Computed values

According to r2SCAN on HSE06 geometries, N on O's site next to Si on Y's site in cubic Y2O3 (Ia-3) (charge +3, spin 1/2, on the Y site with 6 O at a mean 2.28 Å, about C1 symmetry, nucleus: O with 1 N at 1.38 Å and 3 Y at 2.30 to 2.55 Å, 1.38 Å from the atom with the most spin) has a ¹⁷O quadrupole coupling constant of -11.8 MHz and a Voronoi spin population of the atom of 0.194 electrons.
According to r2SCAN, an O atom (bonded to 2 In and 2 Zn; 3.15 Å from the defect) at an O vacancy (charge 0; the missing O was bonded to 3 In and 1 Zn; nearest metals In at 1.8 Å, In at 2.0 Å, Zn at 2.5 Å, In at 2.7 Å and In at 3.5 Å) in amorphous In-Zn oxide (In:Zn = 1:3) (remark: such values missed their lab check; a learned potential made the glass; it may ionize in a larger cell) has a nuclear quadrupole coupling constant C_Q of ¹⁷O of 2.62 MHz and an electric-field-gradient (EFG) asymmetry η of 0.32.
At the r2SCAN level, an In atom (neighbours O at 2.12, 2.15, 2.15, 2.18 and 2.34 Å; nearest metal Zn at 2.99 Å) in non-crystalline In–Ga–Zn oxide with [In]:[Ga]:[Zn] = 5:1:6 (pristine structure from quench run 6) (remark: not checked against measurements; a learned potential made the glass) shows an initial-state indium 1s core-electron binding energy minus its mean value in the film without defects of 0.01 eV.
At the r2SCAN level, Ca(Al)-Si(Al) in aluminium nitride (charge +1, C1 symmetry, atom: the defect's Si, with 4 N as neighbours) shows an on-site force constant along the stiffest axis (all other atoms fixed) of 37.0 eV/Å², a self-force constant along the middle principal axis with the rest of the lattice frozen of 30.3 eV/Å² and a smallest eigenvalue of the on-site force-constant matrix with all other atoms held fixed of 28.6 eV/Å².
At the LAK on r2SCAN geometries level, silicon-doped α-Ga₂O₃, R-3c, with Si substituting for 1.56% of the Ga atoms (6.5×10²⁰ /cm³) (regularly spaced neutral dopants, constrained to the pristine r2SCAN cell, no SO coupling) (remark: the same calculation in HSE06 missed its lab check) shows an electron optical mass (pristine host, rigid-band model, same carrier concentration) of 0.377 m₀ and an unscreened plasma frequency ħω_p (rigid-band model of the undoped host, same electron density) of 1.54 eV.
According to PBE0-D3(BJ)//ωB97X-D3(BJ), gaseous IrO(Me-amd)(CO) (Me-amd: N,N'-dimethylacetamidinate) (remark: the singlet is spin-contaminated, so the true gap may be twice this; strong spin-orbit coupling is left out) has an E(singlet) − E(triplet) of 24.2 kJ/mol.
According to rev-vdW-DF2//r2SCAN+rVV10, the ligand transfer F* + CH3COOH → CH3COO* + HF, which hands CH3COO to a top Li atom (originally bonded to 5 F) on (100) facet of LiF (cell area 1.18 nm²) (remark: not checked against measurements; the ligand ends on another atom) has a reaction energy ΔE = E(separated products) − E(separated reactants) of 0.62 eV.
According to TASK, O vacancy in the vicinity of the a-SiO₂/a-Al₂O₃ interface (in the amorphous Al₂O₃, 2.6 Å away from interface 1) (remark: one site in one model; includes a wider rearrangement of the stack; the same calculation in HSE06 missed its lab check) has a thermodynamic charge-state transition energy (0/-2) measured from the valence band top of amorphous Al₂O₃ of 4.84 eV.
At the rev-vdW-DF2//r2SCAN+rVV10 level, the removal of one surface atom as AsO(g) on initially bare GaAs(110), after adsorbing 4.4 O per nm² (1.35 nm² cell) (remark: not checked against measurements; a rebuilt layer, which a real surface needn't reach; an upper bound) shows a ΔE_removal at the most favorable site found, with any ligands drawn from the surface of 3.94 eV.
According to RPBE//rev-vdW-DF2, the surface reaction cyclo[CH(SiI₃)CHCHCHCH](ads) → Cp(ads) + SiI₃(ads) on Si-terminated hexagonal MoSi₂(10-11) (remark: not checked against measurements; the surface itself rearranges; an adsorbate has partly split) has a ΔEr (each adsorbed species calculated separately) of 0.09 eV.
According to rev-vdW-DF2, dissociation of adsorbed SiH₂Cl₂ into adsorbed SiHCl₂ and adsorbed H on Ni-terminated δ-Ni₂Si(100), axes ordered b < a < c, at a CO precoverage of 5.7 nm⁻² (A = 1.05 nm²) (remark: this method missed its lab check on clean surfaces' barriers; the layer rearranges into a higher form than its reference, and a lower one may exist) has a reverse reaction barrier with respect to separately adsorbed products of 0.08 eV, a saddle-point energy with respect to the gaseous reactant of -1.25 eV and an ETS(covered) − ETS(clean), both relative to the gas phase of 0.54 eV.
At the r2SCAN level, GaN (P63mc) at a doping level of 2.7×10²¹ cm⁻³ (6.25% substitution of Ga by Pb) (regularly spaced neutral dopants, constrained to the pristine r2SCAN cell, no SO coupling) (remark: not checked against measurements; its carriers are neither clearly free nor bound; the conduction band edge is ill-defined) shows a change in energy on doping of the lowest component of the split majority-spin conduction band edge of -0.936 eV, a share of spectral weight held by the lowest level resulting from the splitting of the majority-spin CBM of 62 %, a dopant-induced energy shift of the second-lowest level arising from conduction-band-edge splitting in the majority-spin channel of 0.721 eV and a spectral weight of level 2 (second-lowest in energy) of the split conduction band edge, majority spin of 36 %.
At the r2SCAN+rVV10 level, the reaction 1/2 F2(g) → F(surface) on F/Au(111) with 3.4 F atoms nm⁻² adsorbed on the originally clean surface (cell area 0.87 nm²) (remark: this method missed its lab check) shows a mean energy of reaction for building up this coverage from zero of -1.98 eV and an average reaction energy from 1.1 per nm² to this coverage of -1.95 eV.
At the r2SCAN level, an In atom (bonded to 6 O; 3.51 Å from the defect) at an O vacancy holding two H (charge 0; as two H on metals; the missing O was bonded to 2 In and 2 Ga; nearest metals Ga at 1.8 Å, In at 2.3 Å, Ga at 2.5 Å, In at 2.6 Å and Ga at 3.5 Å) in non-crystalline In-Ga oxide of metal composition In:Ga = 3:1 (remark: such values missed their lab check, which had only other elements; a learned potential made the glass) shows a ¹¹⁵In quadrupolar coupling constant C_Q of -82 MHz and an electric-field-gradient (EFG) asymmetry η of 0.89.
At the B3LYP-D4/C-PCM level, transition state 2 along the aqueous HF₂⁻ + NH₄⁺ pathway cleaving Si-N in Si(NHSiH₃)F₂-NHSiH₃, a cluster representing silicon nitride (3 further explicit waters, etchant at 1 mol/L, its parts already together, associative path; at this point: 2 H transfers) shows an internuclear distance of the scissile Si–N bond to the leaving group of 1.716 Å and a magnitude of the unstable-mode frequency of 1086 cm^-1.
At the rev-vdW-DF2 level, the reaction Co(iPr-dad)2* → Co(iPr-dad)* + iPr-dad* on Co/Si-terminated CoSi(100) precovered with 15.4 Si per nm² (1.56 nm² cell, iPr-dad: 1,4-diisopropyl-1,4-diazabutadiene) (remark: this method missed its lab check on clean surfaces' barriers; the barrier may be far too high, as the path may not begin at the reactant's lowest pose; the surface itself rearranges; the layer is metastable; only an estimate, as no saddle converged) shows a saddle-point energy with respect to the gaseous reactant of -1.77 eV.
At the RPBE level, substitutional Cl–V_Ru pair diffusion along the Σ3 (111)[1-10] symmetric tilt grain boundary in CsCl-type RuAl (remark: not checked against measurements; may depend on the cell's width) shows a migration barrier along [1-10] of 2.88 eV, a migration barrier along [11-2] of 2.88 eV, a lowest activation energy for migration along the boundary minus that in the bulk of 0.73 eV and a migration barrier in the easiest direction minus the bulk's, plus the segregation energy of -2.27 eV.
According to r2SCAN+rVV10, the removal of one surface atom as SrBr2(g) on reconstructed SrO-terminated tetragonal SrTiO₃(001) after hydroxylation, with bridging OH on two Sr and lattice OH, in which 6.6 OH per nm² have been replaced by Br (cell area 1.21 nm²) (remark: not checked against measurements; a rebuilt layer, which a real surface needn't reach; an upper bound) has a ΔE_removal at the most favorable site found, with any ligands drawn from the surface of 3.33 eV.
At the HSE06 on r2SCAN geometries level, an In atom (bonded to 5 O; 2.91 Å from the defect) at interstitial H (charge +1; as a hydroxyl; nearest metals In at 2.6 Å, Ga at 2.7 Å, In at 2.7 Å, In at 2.9 Å and In at 3.0 Å) in non-crystalline In–Ga–Zn oxide with [In]:[Ga]:[Zn] = 3:1:1 (remark: such values missed their lab check, which had only other elements; a learned potential made the glass) shows a ¹¹⁵In quadrupolar coupling constant C_Q of -198 MHz.
According to r2SCAN on HSE06 geometries, Ti(Ga) in gallium(III) phosphide (charge 0, spin 1/2, about D2 symmetry, nucleus: Ti with 4 P at 2.42 to 2.43 Å, part of the defect and with the most spin) (remark: transition-metal guests' couplings missed their lab check; much of the isotropic part may be the PAW potential's error; the orbital term is left out, and may be large; in a test radical the isotropic part was over 25% off the all-electron value) has an isotropic HFCC of titanium-47 of 0.95 MHz.
At the r2SCAN on HSE06 geometries level, Ge(Si)-Naᵢ in alpha-quartz silicon dioxide (P3₂21, #154) (charge 0, spin 1/2, about C1 symmetry, nucleus: O with 1 Si at 1.60 Å, 1 Ge at 1.84 Å and 1 Na at 2.34 Å, 1.84 Å from the atom with the most spin) (remark: this charge is never the stable one) shows a ¹⁷O quadrupole coupling constant of -5.39 MHz and a Voronoi spin population of the atom of 0.025 electrons.
At the rev-vdW-DF2 level, one scandium atom incorporated on the aluminum sublattice in the outermost plane of the aluminum-terminated (110) face of Al₃Ta (remark: this method missed its lab check on pure metals) shows an E_f(Sc_Al) with respect to solid Sc and Al of 0.40 eV and a seg. energy (ref. like site at depth 5.3 Å, negative favors this site) of -0.58 eV.
At the r2SCAN+rVV10 level, a shorted capacitor of polar (Pca21) Hf0.5Zr0.5O2 (001) on Ti-ended TiN(111) and under Mo(110) (8 cation planes thick, ordered alloy, rock-salt TiN and bcc Mo strained to fit the film, abrupt single-domain model, polarization counted from cubic fluorite, polarized toward the top interface) (remark: the same calculation in HSE06 missed its lab check) shows a Schottky barrier for electrons ΦBn (P away from the contact) of 1.02 eV, an electron barrier Φe at the interface with positive bound polarization charge of 1.62 eV, a hole Schottky barrier height with polarization pointing away from the interface of 3.60 eV and a Schottky barrier for holes ΦBp (P toward the contact) of 2.99 eV.
At the PBEsol on HSE06 geometries level, Al(Si)-P(Si) in disilicon dinitride oxide (Cmc2₁, #36) (charge +1, spin 1/2, about C1 symmetry, nucleus: Al with 1 O at 1.74 Å and 3 N at 1.79 to 1.92 Å, part of the defect, 1.92 Å from the atom with the most spin) shows an aluminum-27 nuclear quadrupole coupling eQV_zz/h of 8.66 MHz and a Voronoi spin population of the atom of -0.001 electrons.
According to HSE06 on r2SCAN geometries, an O atom (bonded to 3 Zn; 3.26 Å from the defect) at an O vacancy holding one H (charge +1; as H on metal; the missing O was bonded to 5 Zn; nearest metals Zn at 1.9 Å, Zn at 2.3 Å, Zn at 2.3 Å, Zn at 2.4 Å and Zn at 2.7 Å) in amorphous Ga-Zn oxide (Ga:Zn = 1:5) (remark: such values missed their lab check; a learned potential made the glass) has a nuclear quadrupole coupling constant C_Q of ¹⁷O of 3.90 MHz.
At the TASK on r2SCAN geometries level, Sb_Ge-doped rutile-type GeO₂ (P42/mnm) at 2.08% Ge-site occupancy (7.5×10^20 cm^-3) (regularly spaced neutral dopants, constrained to the pristine r2SCAN cell, no SO coupling) (remark: the same calculation in HSE06 missed its lab check) shows a Drude effective mass in the c direction of the dopant-free host with the same number of electrons in rigid bands of 0.375 m₀ and an optical effective mass perpendicular to the c axis (undoped host, rigid bands, same electron concentration) of 0.460 m₀.
At the DD-RSH-CAM level, Cd(Zn) in Zn₄SeS₃ (P-43m, #215) (chemically ordered alloy) (remark: this charge state isn't settled) shows a Cd–S nearest-neighbour bond length for charge 0 of 2.48 Å and a Cd dopant offset from the lattice site at q = 0 of 0.00 Å.
At the PBEsol level, the (10-12) surface of Co (P63/mmc) (unreconstructed, terrace ending in a close pair of planes, vicinal to (10-11), second lowest-energy edge termination in PBEsol, whose least coordinated atom is Co with 7 neighbours) (remark: not checked against measurements) shows a surface formation energy of 3.03 J/m². Experiment gives Co (Fm-3m) a mean surface energy of 2.282 J/m² (high temperature, near melting point).
At the r2SCAN+rVV10 level, a free-standing (101) film of 5 cation layers cut from tetragonal (P42/nmc) Hf0.5Zr0.5O2 (indexed on a 3.6 × 3.6 × 5.2 Å cell, Hf and Zr in alternate planes, with 3 HCl taken up on each face per 45 Å² cell) (remark: not checked against measurements; it may have no barrier to the lower form; sensitive to the arrangement of H; only metastable) shows a vacuum-level difference ΔE_vac between the two sides (absolute value) of 0.23 eV.
According to HSE06-D3(BJ)//r2SCAN+rVV10, the reaction O-H* + BEt3 → O-BEt2* + C2H6 (first ligand exchange) on hydroxylated α-Al2O3(0001), with 15.3 bridging OH per nm² (1.37 nm² cell) (remark: not checked against measurements; other bonds change too) has a reaction energy after byproduct desorption, relative to the separated reactants of -1.30 eV, a reaction energy from isolated reactants to adsorbed products (before desorption) of -1.61 eV and an E_des of the gas-phase product of 0.31 eV.
According to HSE06 on r2SCAN geometries, an O atom (bonded to 3 In and 1 Zn; 2.63 Å from the defect) at an O vacancy holding two H (charge +2; as one H on metal and a hydroxyl; the missing O was bonded to 2 In and 1 Zn; nearest metals Zn at 1.9 Å, In at 2.3 Å, In at 2.5 Å, Zn at 2.7 Å and In at 3.4 Å) in non-crystalline In-Zn oxide of metal composition In:Zn = 5:1 (remark: such values missed their lab check; a learned potential made the glass) has a nuclear quadrupole coupling constant C_Q of ¹⁷O of 0.99 MHz.
According to LAK on r2SCAN geometries, the F-43m phase of BAs with Mg-for-B substitution at 6.25% of the B positions (doping level 2.3×10²¹ cm⁻³) (regularly spaced neutral dopants, constrained to the pristine r2SCAN cell, no SO coupling) (remark: not checked against measurements; the Fermi level is uncertain) has a distance of EF below the VB edge of 0.458 eV and a height of the conduction-band minimum (CBM) above the Fermi energy of 1.889 eV.